Computed values

Crystal  Theory  log10 of the fractional coverage θ on the less reactive surface
Ti(NHMe)4, 150 °C  B3LYP-D3(BJ) energies with OrbMol vibrations in transition-state theory and a hole-coating simulation  -1.41